## thermal ALD of CoSi on Co/Si-terminated CoSi(100) from CoCp(CO)2, then SiCl4, then H2, doses: 10 Pa for 2 s then 100 Pa for 10 s then 100 Pa for 10 s, with 5 s purges
a mean-field microkinetic model on RPBE//rev-vdW-DF2 (worse than guessing on published processes) results
remark: this model missed its lab check; growth from the precursor alone may be false; the model has no sink for the precursor's carbon, so any that stays limits growth; no growth of CoSi, with solid C favoured; that may be false, as this functional puts deposition too far uphill; not yet steady
net Co growth per cycle (100 °C): 0.0093 atoms/nm²
net Si growth per cycle (100 °C): 0.00 atoms/nm²

## thermal ALD of CoSi2 on Si-terminated CoSi2(111) from CoCl2, then SiCl4, then H2, doses: 10 Pa for 2 s then 100 Pa for 10 s then 100 Pa for 10 s, with 5 s purges
a mean-field microkinetic model on RPBE//rev-vdW-DF2 (worse than guessing on published processes) results
remark: this model missed its lab check; growth from the precursor alone may be false; some by-products' volatility is assumed; saturation is unsure, as dense layers rebuild the surface; self-limited growth, off the film's composition
net Co growth per cycle (200 °C): 0.85 atoms/nm²
net Si growth per cycle (200 °C): 0.00 atoms/nm²
net Co growth per cycle (300 °C): 2.4 atoms/nm²
net Si growth per cycle (300 °C): 0.00 atoms/nm²
net Co growth per cycle (400 °C): 1.4 atoms/nm²
net Si growth per cycle (400 °C): 0.00 atoms/nm²